Computed values

AuAlSeS (#8) / HSE / volume per atom: 21 Å3/atom